Simulation summary

## RbKSe₃ (space group Cmc2₁)
PBEsol results
CBM effective mass: 0.54 m_0

## Na₂Bi₂S₃Te (space group Cm), -0.8% uniaxial strain along [100]
PBE results
CBM effective mass: 0.22 m_0

## YLuO₃ (space group R32)
PBE results
CBM effective mass: 0.43 m_0

## SnGeSi2O8 (space group Cmmm), at 20 GPa
PBEsol results
CBM effective mass: 0.35 m_0

## Hf3ZrS8 (space group P2/m)
WC results
remark: doubtful
CBM effective mass: 0.53 m_0

## RbLiSO (space group P3m1)
AM05 results
CBM effective mass: 1.00 m_0

## La₂ScAlO₆ (space group I4/m), -2% uniaxial strain along [100]
PBEsol results
CBM effective mass: 0.66 m_0

## Na2MgMn3O8 (space group R-3m)
PBE results
CBM effective mass: 1.52 m_0

## Mg₅ZnO₆ (space group Cmmm), at 4 GPa
PBEsol results
CBM effective mass: 0.33 m_0

## ordered Hf₀.₂₅Zr₀.₇₅O₂ (space group Amm2), -3% biaxial strain in the (001) plane
PBEsol results
CBM effective mass: 0.88 m_0

## HfWO₅ (space group Pmn2₁)
PBE results
CBM effective mass: 0.62 m_0

## titanium orthosilicate (space group Pmc2₁)
r2SCAN results
remark: doubtful
CBM effective mass: 2.16 m_0

## ordered W₀.₅Mo₀.₅Te₂ (space group P6̄m2), -2.25% biaxial strain in the (0001) plane
rev-vdW-DF2 results
CBM effective mass: 0.40 m_0

## Sc₂BiAlO₆ (space group R3)
PBEsol results
CBM effective mass: 0.87 m_0

## KYSi₂O₆ (space group I4̄2m)
AM05 results
CBM effective mass: 0.51 m_0

## SnCdS₂ (space group P6̄m2)
rev-vdW-DF2 results
CBM effective mass: 0.20 m_0

## ordered In₀.₅Al₀.₅Sb (space group P4̄m2), +2.4% uniaxial strain along [001]
r2SCAN results
CBM effective mass: 0.06 m_0

## tungsten diselenide, sheet
PBEsol results
CBM effective mass: 0.35 m_0

## CuSn₃O₄ (space group Fmm2)
r²SCAN+rVV10 results
remark: doubtful
CBM effective mass: 1.55 m_0

## YScSi₂O₇ (space group C2)
PBE results
CBM effective mass: 1.88 m_0

## Sr₂SnZrO₆ (space group Amm2), at 4 GPa
PBE results
CBM effective mass: 0.32 m_0

## Ba₂SrTi₃O₉ (space group Cmmm), at 16 GPa
r2SCAN results
CBM effective mass: 0.58 m_0

## lanthanum scandate (space group R3̄c)
SCAN results
CBM effective mass: 1.16 m_0

## K₅PS₄Cl₂ (space group Amm2), on the lattice of Ag5PS4Cl2
PBE results
CBM effective mass: 0.92 m_0

## cubic ZrO2 (space group Fm-3m), at 3 GPa
r²SCAN+rVV10 results
CBM effective mass: 0.83 m_0

## theta-Al2O3 (space group C2/m), -1.6% biaxial strain in the (001) plane
PBEsol results
CBM effective mass: 0.39 m_0

## Ge₄SSe₂Te (space group Cm)
rVV10 results
remark: doubtful
CBM effective mass: 0.27 m_0

## ordered Ge₀.₅Si₂.₅N₄ (space group I4̄), +3% biaxial strain in the (100) plane
GFN1-xTB (tight binding) results
CBM effective mass: 0.83 m_0

## antiperovskite trisodium oxybromide
PBE+D3 results
CBM effective mass: 0.30 m_0

## LaSnScTiO₆ (space group F4̄3m), on the lattice of LaSnAlTiO6
r2SCAN results
CBM effective mass: 0.79 m_0

## Ga₂AlPAs₂ (space group I4̄m2)
PBEsol results
CBM effective mass: 0.08 m_0

## AgLi₃H₈N₄ (space group I4̄), +1.5% biaxial strain in the (001) plane
revPBE results
CBM effective mass: 0.53 m_0